1. the aqueous conversion of [Zr(NH2O)(OH)(H2O)5]²⁺ (distorted dodecahedral, singlet, ligand bound by 1 O on N and 1 amine N) to [Zr(NH2OH)(OH)2(H2O)3]²⁺ (octahedral, singlet, ligand bound by 1 O on N, protonated at amine N), balanced by liquid water; ligand, in any protonation state: hydroxylamine: LC-ωPBE-D3(BJ)/SMD//B3LYP-D4 with no outer waters (remark: not checked against measurements) standard Gibbs energy change at 25 °C -1.0 kJ/mol
2. amorphous InGaZnO_x (In/Ga/Zn molar ratio 1/3/6), O atom (bonded to 1 In and 3 Zn at 1.93 to 2.21 Å), quenched, defect-free, sample ID 3: r2SCAN with semicore states (remark: such values missed their lab check; a learned potential made the glass) quadrupole coupling C_Q of ¹⁷O 2.30 MHz
3. isolated Cs⁰–Cs⁰ atom pair, lowest-energy state found, separate α and β spatial orbitals: scalar-relativistic r2SCAN net number of unpaired spins (0.8 Å apart) 6, net number of unpaired spins (0.9 Å apart) 4, net number of unpaired spins (1 Å apart) 2, net number of unpaired spins (1.1 Å apart) 0.00, net number of unpaired spins (1.2 Å apart) 0.00, net number of unpaired spins (1.3 Å apart) 0.00
4. amorphous InGaZnO_x (In/Ga/Zn molar ratio 2/2/1), In atom (bonded to 5 O at 2.05 to 2.32 Å), quenched, defect-free, sample ID 4: HSE06 on r2SCAN geometries (remark: such values missed their lab check, which had only other elements; a learned potential made the glass) quadrupole coupling C_Q of ¹¹⁵In -298 MHz
5. zinc-blende GaAs in F4̄3m, cubic, Cl_As defect, charge 0, atom: Cl with 4 Ga at 2.41 to 2.98 Å, part of the defect: r2SCAN Bader charge of Cl (ground state) -0.66 e
6. the reactant complex of the gas-phase silylation AlF3 + Si2H6 → Al(SiH3)F2 + SiH3F, singlet: PW6B95-D3(BJ)//ωB97X-D3(BJ) (remark: not checked against measurements) enthalpy at 298 K relative to the separated reactants -44.3 kJ/mol
7. dissociative (e,2e) reaction of gas-phase NbOCl leading to neutral NbO and the Cl⁺ ion: B2GP-PLYP-D3(BJ)//ωB97X-D3(BJ) (remark: not checked against measurements) thermochemical threshold energy at 0 K 17.39 eV
8. Ge(001)-2x1:H, reaction H* + H* → H2(g) (recombinative desorption) at the two atoms of one dimer (Ge-H and Ge-H), cell cross-section 2.56 nm² parallel to the surface: RPBE//r2SCAN+rVV10 (remark: not checked against measurements) reaction energy (to the separated products) 0.86 eV, reaction energy (to the adsorbed products, before desorption) 0.88 eV, desorption energy of the gaseous product -0.02 eV